Co2Cu2In2BiSb (Pm) / r2SCAN+rVV10 / average volume per atom: 16.9 Å^3/atom
orthorhombic Au2SnTiTe4 (Fmm2) / r2SCAN+D3(BJ) / average volume per atom: 32.0 Å^3/atom
W3Ta2MoAl2 (Pm) / PET-OMAD-S (machine-learned potential) / average volume per atom: 15.7 Å^3/atom
rhombohedral Sc4Sb3AsO12 (R3m) / GGA-PBEsol / average volume per atom: 14.5 Å^3/atom
tetragonal ScGeTe (P4/nmm) / PET-OMat-S (machine-learned potential) / average volume per atom: 22.2 Å^3/atom
hexagonal lanthanum yttriate (P-6m2) / GGA-PBEsol / average volume per atom: 20.3 Å^3/atom
tetragonal Sr2Au2Sb (P4/mbm) / PET-MAD-S 1.6 (machine-learned potential) / average volume per atom: 27.8 Å^3/atom
cubic PdAlPb (F-43m) / r²SCAN / average volume per atom: 21.2 Å^3/atom